DFT results

GdS2 in P21/c, at 300 K by DFT (r2SCAN) -> phonon frequency below which 50% of the heat is carried 50 cm⁻¹, phonon frequency below which 90% of the heat is carried 131 cm⁻¹
BaCrF₅ in No. 19, at 300 K by r²SCAN+U -> phonon frequency below which 50% of the heat is carried 46 cm⁻¹, phonon frequency below which 90% of the heat is carried 174 cm⁻¹